Calculated properties

Calculations on an orthorhombic Sc6NiGa5(010) slab (space group Cmmm) (13.9 Å thick layer) with DFT-r2SCAN yield a surface energy per unit area of 1.2 J/m2. Calculations on a rhombohedral Mg4YCu2(10-11) slab (space group R-3m) (4.1 Å thick layer) with DFT-PBEsol yield a surface energy per unit area of 1.1 J/m2.